the reaction CH3CH(CH3)C(CH3)CH3* → CH3C(CH3)C(CH3)CH3* + H* on Ru(10-11)
functional: harmonic transition-state theory on RPBE//rev-vdW-DF2
log₁₀(k_−1/s⁻¹), reverse step, per site with θ = 1 for each reacting adsorbate, T = 300 °C: 7.9

gas-phase dissociative electron attachment e⁻ + HiPr-amd → (CH3)2CHNHC(CH3)NC(CH3)2⁻ + H, parent molecule: N,N'-diisopropylacetamidine
functional: ωB97M-V//ωB97X-D3(BJ)
remark: not checked against measurements
0 K thermochemical limit for the reaction: 3.68 eV

F-terminated amorphous Al2O3 (7.2 F nm⁻²), N atom (bonded to 2 C and Si, and to Al of the surface) of intact adsorbed SiH3(NiPr2), coverage 0.90 × 10¹⁴ cm⁻²
functional: PBEsol ΔSCF on r2SCAN+rVV10 geometries
remark: not checked against measurements; one small patch, and a learned potential made the glass; the surface is metastable, as it has a lower form; a bond of the surface opens
N 1s core-level shift with respect to gaseous SiH3(NiPr2) (its N bound to 2 C and Si): 2.23 eV

anatase TiO2 with 1 Er for Ti and 1 Ta for Ti in 8 formula units, lowest arrangement found, stress-free
functional: HSE06 on r2SCAN+rVV10 geometries
remark: the same calculation in r2SCAN+rVV10 missed its lab check; these methods wrongly put other TiO2 phases below rutile
energy relative to rutile: -94.7 meV per formula unit

non-crystalline SiO2 with 4.1 surface OH groups per square nanometer, reaction [C4H12NSi]* + Mo(CO)6 → [C4H12NSi]Mo(CO)5* + CO at a full inhibitor layer of bis(dimethylamino)dimethylsilane (bound by SiMe2(NMe2)2 + H* → SiC4H12N* + C2H7N; 2.1 per nm²), less one molecule per cell,, lateral cell area: 1.45 nm²
functional: optB88-vdW//r2SCAN+rVV10
remark: not checked against measurements; an unconfirmed saddle; one patch of a glass that a learned potential made; the reference layer relaxed to a lower form; the slab has a lower form
TS energy relative to separated reactants: 1.03 eV
transition-state energy relative to the adsorbed state: 1.84 eV

gaseous Zr2(C8H13O3)2(OiPr)6 in the saturated vapor over solid Zr2(C8H13O3)2(OiPr)6 (C8H13O3 has SMILES CC([O-])=CC(=O)OC(C)(C)C), crystal of discrete molecules packed in P-1, 2 f.u. in the primitive cell
functional: rev-vdW-DF2
remark: this method missed its lab check on differences between like compounds; melting and decomposition are ignored; this method overstates metal-organics' vapor pressures, on average over tenfold; a very soft mode may overstate the entropy and pressure; this functional's sublimation energies depend on the pseudopotentials
vapour-phase mole fraction at the temperature where the vapour pressure reaches 1 Torr: 0.24

polar orthorhombic (Pca2_1) Hf0.5Zr0.5O2, Y on 3.12% of cation sites, Gd on 3.12% of cation sites, compensating O vacancies on 1.56% of O sites, relaxed lattice parameters and positions (zero stress), one Hf15Zr15YGdO63 SQS, no configurational averaging
functional: HSE06
remark: not checked against measurements
VRH bulk modulus: 206 GPa
G_VRH: 104 GPa

non-crystalline Si3N4, one He atom, at one supercell's bottleneck, ringed by 5 Si and 5 N atoms and centred 1.91 Å from the nearest atom of the empty host, with a closest He–N contact of 2.10 Å
functional: r2SCAN+rVV10
remark: a learned potential made the glass
site-to-site jump distance across the barrier: 3.6 Å
largest net atomic displacement in the glass network on barrier crossing: 0.1 Å
energy barrier for that single jump from its higher-energy side at coarser settings: 0.56 eV
single-jump Ea from the more stable side (coarser settings): 1.21 eV

Au adatom at a close-packed Mo(110) step
functional: RPBE
adsorption energy difference between the foot of the step and the terrace (step minus terrace, negative if the step is favored): -0.275 eV

Ru_3 cluster on the clean RuAl(110) surface, lowest-lying isomer found, unreacted with the support
functional: r2SCAN+rVV10
remark: this method missed its lab check; the program warned about an electronic state; the slab's magnetism may be an artefact
energy per atom to break the cluster up completely into isolated adatoms on the surface: 0.22 eV
E_detach (one atom to an isolated adatom): 0.31 eV
energy per metal atom referenced to the bulk phase of the metal: 1.36 eV
Eb/n relative to isolated gas-phase atoms (positive = bound): 5.31 eV

gaseous Y(OH)⁺, doublet, cation of: hydroxoyttrium
functional: ωB97X-D3(BJ)
ω_harm (mode 1 of 4, numbered by increasing wavenumber): 465 cm-1
ω_harm (mode 2 of 4, numbered by increasing wavenumber): 475 cm-1
ω_harm (mode 3 of 4, numbered by increasing wavenumber): 767 cm-1
ω_harm (mode 4 of 4, numbered by increasing wavenumber): 3908 cm-1

adsorbed Ir monomer on compressively strained Cu(100) (1.5%, biaxial)
functional: transition-state theory on r2SCAN+rVV10
remark: not checked against measurements
single-path hopping rate in the most favourable direction at 25 °C: 2.6e-06 s⁻¹
single-path hopping rate in the most favourable direction at 100 °C: 0.011 s⁻¹
single-path hopping rate in the most favourable direction at 250 °C: 150 s⁻¹
single-path hopping rate in the most favourable direction at 400 °C: 30000 s⁻¹

the reaction chain-C6* → CCCCC* + C* on Si-terminated TaSi2(10-12), chain-C6: a chain of bare carbon atoms
functional: harmonic transition-state theory on RPBE//rev-vdW-DF2
remark: the surface itself rearranges
log10 kf(200 °C) in s⁻¹: -7.1
log10 kf(300 °C) in s⁻¹: -3.5
log10 kf(400 °C) in s⁻¹: -1.0
log₁₀(k_−1/s⁻¹), reverse step, per site with θ = 1 for each reacting adsorbate, T = 300 °C: 3.7

AlN(0001) with every outermost Al atom capped, 75% by NH2 and 25% by NH3, ethanol adsorbed, lateral cell area: 1.00 nm²
functional: r2SCAN+rVV10
remark: not checked against measurements; the polar slab has an unscreened field
molecular adsorption energy, E(surface + molecule) − E(surface) − E(molecule): -0.48 eV

diffusion of the Ge interstitial or interstitialcy along the Σ19 (331)[1-10] symmetric tilt grain boundary in diamond-cubic Si, charge 0
functional: HSE06
remark: not checked against measurements
migration energy barrier in the [1-10] direction: 0.43 eV
migration energy barrier in the [11-6] direction: 2.07 eV
lowest activation energy for migration along the boundary minus that in the bulk: -0.25 eV
migration barrier in the easiest direction minus the bulk's, plus the segregation energy: -1.83 eV

Ru(EtCp)2 adsorbed on amorphous HfO2 with 6.7 OH per nm², molecular adsorption, coverage 0.84 nm⁻²
functional: r2SCAN+rVV10
remark: not checked against measurements; one small patch, and a learned potential made the glass
ΔE_ads (negative means binding): -1.40 eV

bare a-InGaZnO4, C atom (in C2H5; bonded to 2 H and C, and to Ga of the surface) of reacted AlEt3 (split into C4H10Al (on O) and C2H5 (on Ga)), coverage 0.86 × 10¹⁴ cm⁻²
functional: HSE06 ΔSCF on r2SCAN+rVV10 geometries
remark: its lab check passed, but had no case like this; one small patch, and a learned potential made the glass; other products may be lower
C 1s binding energy (referenced to the vacuum level of the adsorbate-free surface, calibrated to one measured line): 289.79 eV

SiH2Cl adsorbed on Si-terminated CoSi2(111) precovered with 4.0 (Cp) per nm², simulation cell of 1.49 nm² in the surface plane
functional: RPBE//rev-vdW-DF2
remark: the same calculation in rev-vdW-DF2 missed its lab check on clean surfaces; the surface itself rearranges; the clean surface's cell may differ in width
change in adsorption energy relative to the clean surface (positive = weaker binding): 1.46 eV

vapor-phase oxidative addition (OA) step Ru(CO)3 + H2 → RuH2(CO)3
functional: PW6B95-D3(BJ)//ωB97X-D3(BJ)
remark: the same calculation in ωB97M-V missed its lab check on transition metals' reaction enthalpies
ΔH of reaction at 298 K: -112.4 kJ/mol

bare TiN(100), Ta atom (bonded to 5 Cl, and to N of the surface) of intact adsorbed TaCl5, coverage 0.86 per nm²
functional: r2SCAN ΔSCF on r2SCAN+rVV10 geometries
remark: its lab check passed, but had no case like this; its calibration, in a metal, may not carry over; less sure for a transition metal in a compound
EB(Ta 4f7/2) (EF = 0, calibrated to one experimental line): 24.24 eV

amorphous MoO3 with 4.1 OH per nm² (a model of molybdenum's native oxide), carrying the product of Mo(CO)6 → Mo(CO)5* + CO, reaction Mo(CO)5* + H2 → Mo(CO)5(H2) (which leaves the surface), supercell area 1.46 nm², p_gas = 10 Pa
functional: transition-state theory on r2SCAN+rVV10
remark: not checked against measurements; from a constrained structure, not a true saddle; one patch of a glass that a learned potential made; the precursor's own reaction is doubtful; with estimated vibrations
Ea(from adsorbed state, 250 °C) in the Arrhenius rate law: 0.68 eV
log10 A (s⁻¹), reaction from the adsorbed state, 250 °C: 12.3
base-10 logarithm of the unimolecular rate constant from the adsorbed state in s⁻¹ at 250 °C: 5.8
log10 of the reaction probability per impingement at T = 250 °C: -7.3

wurtzite ZnO with Be on 4.17% of the cation sites, stress-free, one quasi-random Zn46Be2O48 cell, uniform polarization reversal through the layered hexagonal structure
functional: PBEsol
remark: the same calculation in r2SCAN+rVV10 missed its lab check; real films switch at far lower fields
homogeneous-switching coercive field from the path's steepest slope, forward: 21.3 MV/cm
intrinsic coercive field from the maximum slope of the switching path, backward: 21.3 MV/cm

SiCl3* → SiCl2* + Cl* on the Sc/Si-terminated ScSi(010) surface (lattice constants c < a < b)
functional: RPBE//rev-vdW-DF2
remark: not checked against measurements; the program warned about an electronic state
ΔEr (each adsorbed species calculated separately): -1.18 eV

InP (F-43m) with C on 3.12% of the In sites (6.1×10²⁰ cm⁻³), periodic array of neutral dopants, at the undoped r2SCAN+rVV10 lattice, site symmetry 3m, no spin-orbit coupling
functional: TASK on r2SCAN geometries
remark: not checked against measurements; another form is close in energy, and other methods may prefer it; one dopant per cell can't show mixed charge states
number of free carriers per dopant atom in the host bands: 0.00